Calculated properties

When orthorhombic SiGe (#45) (+3.6% biaxial strain in the (001) plane, other dimensions held) is calculated with DFT-PBEsol, the average nearest-neighbor distance is 2.418 angstrom, the shortest Si nearest-neighbour distance is 2.418 angstrom and the maximum first-shell Si–neighbour separation r_max is 2.497 angstrom.